{"formula": "CsO4RbSe", "sg": "P-3m1", "xc": "DFT-r2SCAN", "highest zone-centre vibrational wavenumber excluding the longitudinal-optical (LO) shift [1/cm]": 908, "frequency of the most intense IR-active mode [1/cm]": 834, "IR intensity ratio I_max/ΣI [%]": 44, "integrated intensity of the strongest infrared band [km/mol per formula unit]": 942, "summed intensity of all IR-active modes per unit volume [km/mol per Å³]": 14.81}
{"formula": "B2Na3O6Sc", "sg": "P21/c", "xc": "DFT-r2SCAN", "energy above the lowest-energy combination of other phases [meV per atom]": -14}